Simulation summary

HSE06 hybrid DFT run on zinc-blende GaAs (F-43m), Pt on Ga's site, net spin 2 μB at charge +1 and 3 μB at charge 0 (remark: the spin is unsure) finished: trap level E_t − E_v (0/+1) = 0.20 eV, trap depth E_c − E_t (0/+1) = 1.15 eV
ωB97X-D3(BJ) run on gaseous SnMe3(SiMe3)⁺, doublet, cation of: trimethyl(trimethylsilyl)tin finished: zero point energy (ZPE) = 5.995 eV
ωB97M-V//ωB97X-D3(BJ) run on gas-phase ion-pair formation e⁻ + Mo(NtBu)2(NH2)2 → Mo(NtBu)(NH2)2⁻ + NtBu⁺ (rearranged) + e⁻ (remark: not checked against measurements) finished: thermodynamic energy threshold E_thr at 0 K = 9.93 eV
ωB97M-V//ωB97X-D3(BJ) run on gas-phase ion-pair dissociation e⁻ + InOBr → InBr⁺ + O⁻ + e⁻ (remark: not checked against measurements) finished: thermodynamic energy threshold E_thr at 0 K = 9.86 eV
HSE06 hybrid DFT run on O vacancy holding two H in amorphous In-Ga-Zn oxide (In:Ga:Zn = 2:1:1), average over sites, Fermi energy at the conduction band bottom, with respect to ½O₂ and ½H₂ (remark: a learned potential made the glass; not checked against measurements) finished: formation energy in charge state +2 = 2.67 eV, formation energy in charge state 0 = 3.96 eV
HSE06 ΔSCF on r²SCAN+rVV10 geometries run on amorphous Al2O3 with 7.2 F per nm², Cl atom (in BCl2; bonded to B; Cl-B 1.75 Å) of reacted BCl3 (split into BCl2 (on O) and Cl (on Al)), coverage 0.90 per nm² (remark: not checked against measurements; one small patch, and a learned potential made the glass; the surface is metastable, as it has a lower form; other products may be lower) finished: Cl 2p3/2 core-level shift with respect to B-bound Cl in gaseous BCl₃ = -0.93 eV
HSE06 hybrid DFT run on ferroelectric LiTaO3 (R3c), Ru on Ta's site (remark: less sure for a partly filled d or f shell; the host's gap is unsure) finished: trap level E_t − E_v (-3/-2) = 4.27 eV, trap depth E_c − E_t (-3/-2) = 1.22 eV
scalar-relativistic PBE0 run on an isolated pair of neutral Be and Rh atoms, lowest electronic state found, head-on collision, by centre-of-mass energy (remark: not checked against measurements) finished: r_min at 1000 eV = 0.3559 Å, r_min at 3000 eV = 0.2181 Å